Calculated properties

* ordered Hf0.25Zr0.75O2 (C2/m, no. 12): r²SCAN enthalpy of formation -3.78 eV/atom
* Mo3SiC (Cmcm, no. 63): PET-OMAD-S (machine-learned potential) enthalpy of formation -0.29 eV/atom
* SrPdCl6 (R-3m): LDA (remark: doubtful: it includes the strain energy of another functional's geometry) enthalpy of formation -1.36 eV/atom
* Ca3Mg2Li2P4 (P-3m1, no. 164): GGA-PBEsol enthalpy of formation -1.01 eV/atom
* ZrScRu7 (Cm, no. 8): SevenNet-l3i5 (machine-learned potential) enthalpy of formation -0.17 eV/atom
* copper indium telluride (CuInTe2) (R3m, no. 160): PET-MAD-S 1.6 (machine-learned potential) enthalpy of formation -0.33 eV/atom; vs measured: CuInTe2 (I-42d): formation enthalpy = -107.1 kJ/mol, or -0.2775 eV/atom
* Sr3PbSn2O9 (P-3m1, no. 164): LDA (remark: doubtful: it includes the strain energy of another functional's geometry) enthalpy of formation -2.34 eV/atom
* beta-TiPt: WC (remark: doubtful: it includes the strain energy of another functional's geometry) enthalpy of formation -0.77 eV/atom
* Cu7AgIn (Imm2, no. 44): TM (remark: doubtful: it includes the strain energy of another functional's geometry) enthalpy of formation 0.04 eV/atom
* Rb2ZnCl2Br2 (I4/mmm, no. 139): r²SCAN enthalpy of formation -1.79 eV/atom
* ZrSnPt3Se10 (P3m1, no. 156): PET-OMat-S (machine-learned potential) (remark: doubtful: it includes the strain energy of another functional's geometry) enthalpy of formation -0.57 eV/atom
* HfNbZrS6 (R3, no. 146): r²SCAN+rVV10 enthalpy of formation -1.63 eV/atom
* IrPtNi2Al4 (I4mm, no. 107): r²SCAN-L enthalpy of formation -0.78 eV/atom
* RuAg4Cu5 (P3m1, no. 156): LDA (remark: doubtful: it includes the strain energy of another functional's geometry) enthalpy of formation 0.20 eV/atom
* Pb2Zn2S3Se (R3m, no. 160): PBEsol+D3 (remark: doubtful: it includes the strain energy of another functional's geometry) enthalpy of formation -0.62 eV/atom
* AuPd4Sb (R-3m, no. 166): r²SCAN enthalpy of formation -0.10 eV/atom
* Zr2BiAs (R-3m, no. 166): HSE enthalpy of formation -0.88 eV/atom
* V2Ni5Pd5 (Pmmm): PET-OMat-S (machine-learned potential) enthalpy of formation -0.15 eV/atom
* SnMoS2Se2 (P-3m1, no. 164): PET-OMat-S (machine-learned potential) (remark: doubtful: it includes the strain energy of another functional's geometry) enthalpy of formation -0.33 eV/atom
* InGaTeS5 (P1): MACE-MPA-0 (machine-learned potential) enthalpy of formation -0.33 eV/atom
* Pb5Ge3O8 (Cm, no. 8): MACE-MPA-0 (machine-learned potential) enthalpy of formation -1.27 eV/atom
* MgCu2SiS4 (I-42m, no. 121): HSE enthalpy of formation -0.84 eV/atom
* Sn5SSe8Te (P3m1, no. 156): r²SCAN+D3(BJ) enthalpy of formation -0.41 eV/atom
* TaNi4 (I4/m, no. 87): MACE-MPA-0 (machine-learned potential) enthalpy of formation -0.27 eV/atom